Task: estimate the DFT (r2SCAN) result for the point defect V$_\text{Ag}$[0] (site 1 of 4) in Ag$_{9}$In$_{2}$Bi [P4/mmm] (24-atom supercell, referenced to the pure elements).
Answer: formation energy E$_{f}$ 0.46 eV

Task: estimate the PET-OMAD-S (machine-learned potential) result for the point defect V$_\text{Ga}$[0] (9-fold site) in La$_{2}$ZnGa$_{2}$ [C2/m] (30-atom supercell, referenced to the pure elements).
Answer: formation energy E$_{f}$ 1.43 eV

Task: estimate the optB88-vdW result for the point defect V$_\text{S}$[0] (site 4 of 4) in MgCd$_{5}$S$_{4}$Te$_{2}$ [P3m1] (36-atom supercell, referenced to the pure elements) (remark: doubtful: it includes the strain energy of another functional's geometry).
Answer: formation energy E$_{f}$ 2.63 eV

Task: estimate the r2SCAN+SOC result for the point defect Vac$_\text{Ta}$[0] (site 3 of 3) in Ta$_{3}$TiVC$_{5}$ [I4mm] (50-atom supercell, referenced to the pure elements).
Answer: formation energy E$_{f}$ 4.16 eV